{"compound": "bare Si(100), with buckled dimers (p(2×2))", "system": "surface Si atom (bonded to 3 Si, and to N of the adsorbate; 0.4 Å below the adsorbate-free surface's top heavy atom; one of 2 alike) beside intact adsorbed ZrCp(NMe2)3, coverage 0.85 per nm²", "method": "HSE06 ΔSCF on r²SCAN+rVV10 geometries", "remark": "its lab check passed, but had no case like this; partly dissociated, with a bond stretched by over 18%", "Si 2p3/2 XPS binding energy referred to the vacuum level of the surface before adsorption and calibrated to a single measured peak [eV]": 104.77, "Si 2p3/2 CLS relative to the substrate component [eV]": 0.48}